{"formula": "bare Ru(0001) versus amorphous HfO2 with 6.7 OH per nm²", "case": "initial uptake of tetrakis(dimethylamido)hafnium after the inhibitor butylamine (100 Pa; a layer with a one-molecule gap in each cell wherever it stays), precursor at 10 Pa", "xc": "transition-state theory on optB88-vdW//r2SCAN+rVV10 (no better than guessing on published processes)", "remark": "r2SCAN+rVV10 missed its lab check on sticking probabilities; first steps on ideal surfaces, not a film's selectivity; one patch of a glass that a learned potential made; this approach missed its lab check on selectivity", "log10 of the uptake rate on Ru(0001) over that on HfO2 (150 °C)": 0.0}